[r²SCAN+rVV10] adsorbate-free Si(100) with tilted dimers in a p(2×2) arrangement, band of the antisymmetric C-H stretch of CH2 bonded to C and N (the higher in wavenumber of 2 such; one mode per cell) at the reacting site after the step Hf(NEtMe)4 → Hf(NEtMe)3* + NEtMe*, simulation cell of 1.2 nm² (remark: the product may have lower forms): average length of the stretching bonds = 1.097 Å, longitudinal Cartesian force constant between the bonded atoms = 28.4 eV/Å²
[rev-vdW-DF2] amorphous SiO2 surface with 4.1 OH groups per nm², band of the O-H stretch of weakly hydrogen-bonded OH bonded to Si (2 modes per cell) at the reacting site after the step O-H* + O-MoCl4* → (O)2MoCl3* + HCl (earlier: MoCl5 binds at O-H and loses Cl as HCl), simulation cell of 1.5 nm² (remark: one small patch, and a learned potential made the glass; the product may have lower forms): average length of the stretching bonds = 0.978 Å
[r²SCAN+rVV10] hydroxylated α-Al2O3(0001), with 15.3 bridging OH per nm², band of the O-H stretch of OH bonded to two Al (the lower in wavenumber of 2 such; 2 modes per cell) at the reacting site before the step O-H* + Hf(OMe)4 → O-Hf(OMe)3* + MeOH, 1.4 nm² cell: average length of the stretching bonds = 0.961 Å, longitudinal Cartesian force constant between the bonded atoms = 49.2 eV/Å²
[rev-vdW-DF2] (0001) face of beta-Si3N4 carrying 6.0 NH2 sites and 6.0 NH sites per nm², band of the symmetric N-H stretch of weakly hydrogen-bonded NH2 bonded to Si (9 modes per cell), simulation cell of 1.5 nm²: average length of the stretching bonds = 1.021 Å
[rev-vdW-DF2] hydroxylated (-111) surface of monoclinic HfO2 with 2.3 terminal OH/nm² and 2.3 bridging OH/nm², band of the O-H stretch of hydrogen-bonded OH bonded to two Hf (one mode per cell) at the reacting site after the step O-H* + HfBr4 → O-HfBr3* + HBr, simulation cell of 1.3 nm² (remark: the product may have lower forms): average length of the stretching bonds = 1.016 Å
[rev-vdW-DF2] otherwise H-terminated Ge(110), band of the Si-H stretch of SiH2 bonded to Ge and Si (2 modes per cell) at the reacting site after the step Si2H6(g) → Si2H5* + H* (at two bonded surface atoms (bare Ge and bare Ge)), simulation cell of 1.4 nm² (remark: the product may have lower forms): average length of the stretching bonds = 1.503 Å